| Crystal | Symmetry | Functional | Compression modulus [GPa] |
|---|---|---|---|
| Sc2NbRu3 | Cmmm | r2SCAN | 184 |
| rhombohedral WTaNaKO6 | R-3m | r2SCAN | 219 |
| BiNbO4 | C2/c | r2SCAN | 138 |
| orthorhombic NiSr3O4 | Pmmm | r2SCAN+U | 109 |
| monoclinic MnCr3B8 | Pm | r2SCAN | 265 |
| trigonal Mo4Ga3Se10S | P321 | r2SCAN+rVV10 | 41 |
| tetragonal Cu8Ba3TlTe2Se6 | P4/mmm | r2SCAN | 54 |
| monoclinic Cu3O5B | P2_1/c | r2SCAN+U | 79 |
| orthorhombic Ir3VNbTaGe3 | Imm2 | r2SCAN | 207 |
| monoclinic Ag2SiTe3 | Cc | r2SCAN | 43 |
| Ra2HgSn | Amm2 | r2SCAN | 24 |
| orthorhombic Sc4CaO6 | Cmcm | r2SCAN | 162 |